Computed values

Crystal  Case  Theory  Remark  Ligand uptake energy (negative = exothermic) [eV]
bare amorphous HfO2  reaction Hf* + CH3COOH(g) → Hf(CH3COO)* + H* (on O) at a top Hf atom (originally bonded to 5 O), 1.19 nm² cell  r2SCAN+rVV10  not checked against measurements; one patch of a glass that a learned potential made  -2.93
CaF₂(111) surface  reaction Ca(acac)* + F* + Hacac(g) → Ca(acac)2* + HF(g) at a top Ca atom (originally bonded to 7 F), 1.52 nm² surface cell  rev-vdW-DF2//r2SCAN+rVV10  not checked against measurements; crowded by its periodic images  0.50
(010) surface of fluorinated β-Ga₂O₃, 11.6 F atoms/nm²  reaction Ga(acnac)* + F* + Hacnac(g) → Ga(acnac)2* + HF(g) (acnac = 4-iminopent-2-en-2-olate) at a top Ga atom (originally bonded to 3 F and 2 O), 1.37 nm² surface cell  r2SCAN+rVV10  not checked against measurements; a state may be metastable; the surface is metastable, as it has a lower form  -0.34
HfF₄ (amorphous)  reaction Hf(CH3)* + F* + Al(CH3)3(g) → Hf(CH3)2* + AlF(CH3)2(g) at a top Hf atom (originally bonded to 6 F), 1.39 nm² surface cell  rev-vdW-DF2//r2SCAN+rVV10  not checked against measurements; one site of one small amorphous model  0.22
NiCl₂(101̄4) surface  reaction Ni(Me2amd)* + Cl* + H(Me2amd)(g) → Ni(Me2amd)2* + HCl(g) (Me2amd = N,N'-dimethylacetamidinate) at a top Ni atom (originally bonded to 5 Cl), 1.44 nm² surface cell  HSE06-D3(BJ)//r2SCAN+rVV10  not checked against measurements  0.41
AlOF (amorphous)  reaction Al(C2H5)* + F* + C2H6(g) → Al(C2H5)2* + HF(g) at a top Al atom (originally bonded to 4 F and 2 O), reconstructed surface, 1.39 nm² cell  rev-vdW-DF2//r2SCAN+rVV10  not checked against measurements; a state may be metastable; one site of one small amorphous model  2.93
LaF₃(0001) surface  reaction LaH2* + F* + H2(g) → LaH3* + HF(g) at a top La atom (originally bonded to 9 F), 1.33 nm² surface cell  HSE06-D3(BJ)//r2SCAN+rVV10  not checked against measurements  2.11
unmodified (101̄0) surface of B4-type (wurtzite) ZnO  reaction ZnCl2* + en(g) → ZnCl2(en)* (en = ethylenediamine) at a top Zn atom (originally bonded to 3 O), 1.34 nm² surface cell  HSE06-D3(BJ)//r2SCAN+rVV10  not checked against measurements; a state may be metastable  -2.09